| Crystal | Symmetry | Case | Functional | Remark | Result |
|---|---|---|---|---|---|
| smithsonite (ZnCO3) | - | Cu_{Zn} | r2SCAN with HSE06 band edges | - | acceptor level (0/-1) above Ev 3.42 eV; acceptor level (0/-1) below Ec 2.40 eV |
| BaSnF6 | R-3 | - | DFT-r2SCAN | - | E above hull 0.0 meV per atom; cohesive energy 4.69 eV per atom; ρ_calc 5.25 g cm⁻³; formation energy with SOC -3.367 eV per atom |
| ordered GeTe0.875Se0.125 | R3m, No. 160 | (11-20) slab, top layer Ge4Te3Se, then Ge, from the bulk band edges | r2SCAN+rVV10 | - | ionisation energy 4.71 eV |
| 1T-TiTe2 | P-3m1, No. 164 | - | r2SCAN+rVV10 | - | D(EF) with spin-orbit interaction 0.44 per eV per atom |
| Be2Sn2As3P | C2, No. 5 | V_{Sn} | r2SCAN with HSE06 band edges | - | donor level (+1/0) above Ev 0.13 eV; donor level (+1/0) below Ec 1.24 eV |
| Sr3CoIrO6 | R-3c, No. 167 | (10-11) slab, top layer O, then SrCo, from the bulk band edges | DFT-HSE06 | - | ionisation energy 4.12 eV |
| KNOF2 | Pnma, No. 62 | (100) slab, top layer N, then O | DFT-r2SCAN | - | half the trace of the surface stress tensor (tensile positive) 0.0 N/m |
| MgZnSe2 | Pmn21 | Zn on Se's site, site 2a at 0 0.38 0.26 | DFT-HSE06 | further charges may be stable | transition level (+2/0) above Ev 1.66 eV; transition level (+2/0) below Ec 1.32 eV |
| In2S3 | C2/m, No. 12 | - | r2SCAN+rVV10 | - | energy per unit area required to peel a layer from the bulk 19.4 meV/Å²; exfoliation energy 48 meV per atom; ionisation energy of the monolayer 6.98 eV; 1L electron affinity 5.38 eV |
| brookite TiO2 | Pbca | (010) surface, ending in O over Ti | DFT-r2SCAN | - | half the trace of the surface stress tensor (tensile positive) -2.8 N/m |
| CaCuF4 | I4/mcm | (100) surface, ending in 2 F over CaCu | DFT-r2SCAN | - | surface relaxation Δz of the outer F atoms (relative to the slab center, outward positive) -0.06 angstrom |
| CdSiAsP | Cc, No. 9 | C_{P} | DFT-HSE06 | - | acceptor level (0/-1) above Ev 0.02 eV; acceptor level (0/-1) below Ec 1.79 eV |
| Mg2NiO3 | Immm, No. 71 | (010) slab, top layer Mg2NiO3, then Mg2NiO3 | r2SCAN+U | - | sphere-integrated magnetic moment of the topmost nickel atoms 1.67 μB |
| Cs2TaCl6 | Fm-3m | (111) surface, ending in Cs over 3 Cl | r2SCAN+rVV10 | - | surface relaxation Δz of the outer Cs atoms (relative to the slab center, outward positive) -0.09 angstrom |
| hexagonal La2O2S | - | V_{S} (q = 0), under sulfur-rich conditions | DFT-r2SCAN | - | ΔEf without atomic relaxation 5.30 eV; ΔM_net 0.0 μB |
| Y3ScO6 | Ia-3 | (110) surface, ending in YO3 over 2 Y, from the bulk band edges | DFT-r2SCAN | - | ionisation energy 4.81 eV |
| LuYO3 | C2, No. 5 | (110) slab, top layer O, then YO and Y2O, from the bulk band edges | DFT-r2SCAN | - | electron affinity 0.56 eV |
| Ca2Ir3O8 | R-3m, No. 166 | (01-12) slab, top layer O, then O and Ca | DFT-r2SCAN | - | work function 5.02 eV |
| V3Ge0.5As0.5 | Pm-3n, No. 223 | random alloy | DFT-r2SCAN | - | mixing enthalpy ΔH_mix -2.8 meV per atom; mixing enthalpy interaction parameter -0.044 eV per shared site; net spin magnetic moment per atom 0.00 Bohr magnetons per atom; ρ_calc 7.15 g cm⁻³; volume in excess of the Vegard's law prediction 0.1 % |
| AgGe2As3 | Cc, No. 9 | (110) slab, top layer Ag, then As and, on the other side, top layer As, then Ag | DFT-r2SCAN | - | averaged surface energy E_surf 0.64 J/m²; mean direction-averaged surface stress (tensile positive) -0.1 N/m |
| In2GaF5 | C2/c, No. 15 | Mg_{Ga} | r2SCAN+rVV10 with HSE06 band edges | further charges may be stable | zero-phonon transition energy for electron capture by the q = 0 defect 1.88 eV; relaxation energy for electron capture in charge state 0 1.15 eV; average vibrational quantum for electron capture by a centre of charge 0 33 meV; lower bound on the HR factor for electron capture at charge 0 34.5; classical barrier for electron capture by multiphonon emission at a center of charge 0 0.12 eV; PL peak position for radiative electron capture by the 0 charge state 0.74 eV |
| ZnO | - | Si_{Zn}-Sn_{Zn} complex | DFT-HSE06 | Si_Zn–Sn_Zn(+4) may not be converged | binding energy Eb (> 0 is attractive) for Fermi level at the valence band maximum -1.57 eV; binding energy Eb (> 0 is attractive) for Fermi level in the middle of the gap -1.57 eV |
| GaAs | - | Cr_{i}, growth conditions most conducive to defect formation | r2SCAN with HSE06 band edges | further charges may be stable | formation energy in the +3 charge state with the Fermi level at the valence band maximum 1.82 eV; formation energy in the +2 charge state with the Fermi level at the valence band maximum 1.36 eV; formation energy in the +1 charge state with the Fermi level at the valence band maximum 1.47 eV |
| Ni(SCN)2 | C2/m, No. 12 | - | r2SCAN+rVV10 | - | energy per unit area required to peel a layer from the bulk 15.3 meV/Å²; exfoliation energy 41 meV per atom; ionisation energy of the monolayer 6.03 eV; 1L electron affinity 4.56 eV |